GdSb (gadolinium antimonide), (001) slab, about 9 Å thick, with Y for the outermost Gd / LDA (remark: doubtful) / electronic DOS in a window of about ±0.2 eV centered on the Fermi energy 0.202 states/eV per atom / spin polarization near EF -22.44 %
rock-salt PbTe (Fm-3m), (110) surface, 11.4 Å film / revPBE / ionization energy 4.4 eV [experiment: PbTe (Fm-3m): ionisation energy 5 eV (sum of gap and electron affinity)]